We ran PBE+D3(BJ) on triclinic ordered Hf0.5Zr0.5Cl4 in P-1 (biaxially strained by -1.2% in the (100) plane) and found that its lattice constant a is 6.382 Å, its lattice constant b is 7.308 Å, its lattice constant c is 11.83 Å, its density is 3.387 g/cm³, its mean distance to the nearest neighbour is 2.386 Å and its shortest distance from Cl to its first shell of neighbours is 2.309 Å.
We ran LDA (VWN) on tetragonal iron in I4/mmm and found that its net magnetic moment is 0.0 μB/atom. Experiment gives Fe (bct, I4/mmm) a saturation moment per atom of 2.2 μB (40 K, 0.8 nm film on MgO(001), Au capped, polarised neutron reflection).
When wurtzite cuprous chloride in P63mc is calculated with PET-MAD-S 1.6+D3(BJ) (machine-learned potential), the lowest optical phonon at the zone centre (negative if imaginary) is 33.52 cm⁻¹.
We ran PET-OMAD-S (machine-learned potential) on CsCl-type LaZn in Pm-3m (-1% biaxial strain in the (111) plane) and found that its lowest optical phonon at the zone centre (negative if imaginary) is 117.0 cm⁻¹.
When La2Y3LuO9 in Cm is calculated with DFT (PBE), the lattice constant a is 14.32 Å, the lattice constant b is 3.583 Å, the lattice constant c is 8.802 Å, the density is 6.454 g/cm³, the mean distance to the nearest neighbour is 2.286 Å and the β of the conventional cell is 100.4 °.
We ran DFT (PBE) on monoclinic NaAg4Cl5 in C2/m and found that its mean distance from the Cl site to its 6 nearest neighbours is 2.811 Å.
When trigonal ReWS3Se in P3m1 is calculated with PBE+D3(BJ), the formation energy is -0.6 eV/atom.
We ran PBE+U on monoclinic CoZn2Ta2O8 in C2/c and found that its volume is 12 Å³/atom.